When W7Fe12Ga6 (R-3m) is calculated with DFT (r2SCAN), the largest atomic moment is 2.63 μB, the magnetisation is 0.97 T, the size of the spin polarisation at Fermi level is 13 % and the lead of parallel spins over the best other order is 75 meV per magnetic atom.
When Mg4CsB3N6 (C2/m) is calculated with hybrid DFT (HSE06), the calculated band gap is 2.3 eV.
When Be3MoN4 (Pmn21) is calculated with r2SCANh, the calculated least direct gap is 3.72 eV, the calculated band gap with spin-orbit coupling is 3.53 eV, the density is 4.23 g/cm³ and the energy above competing phases is 67 meV/atom.
When the (110) face of silver sulfide (Ag2S) (Pn-3m) is calculated with DFT (r2SCAN), the ionization energy is 5.7 eV.
We ran DFT (r2SCAN) on the (11-20) face of scandium chromium oxide (ScCrO3) (R3c) and found that its surface energy is 1.8 J/m2.
We ran hybrid DFT (HSE06) on rubidium magnesium molybdenum oxide (Rb2Mg7Mo12O32) (P-3m1) and found that its calculated band gap is 2.7 eV.
When rhodium manganese antimonide (Rh2MnSb) (I4/mmm) is calculated with DFT (r2SCAN), the formation energy is -0.5 eV/atom.
When GeSi8 (P21) is calculated with hybrid DFT (HSE06), the calculated band gap is 1.6 eV.